Simulation summary

According to transition-state theory on HSE06-D3(BJ)//r²SCAN+rVV10, the reaction O-Si(nPr)(OMe)2* + H → O-Si(nPr)(OMe)* + MeOH (ligand's removal by a hydrogen atom; following O-H* + Si(nPr)(OMe)3 → O-Si(nPr)(OMe)2* + MeOH; the grafted Si is bonded to one O of the surface) on OH-terminated α-cristobalite SiO₂(101), 4.9 single SiOH/nm² (1.63 nm² simulation cell) (remark: not checked against measurements) has a log10 r (r in s⁻¹ per free site), from the gas phase at 1 Torr and 100 °C of -14.1, a log10 r (r in s⁻¹ per free site), from the gas phase at 1 Torr and 200 °C of -10.0, a log10 r (r in s⁻¹ per free site), from the gas phase at 1 Torr and 300 °C of -7.4 and a log10 r (r in s⁻¹ per free site), from the gas phase at 1 Torr and 400 °C of -5.6.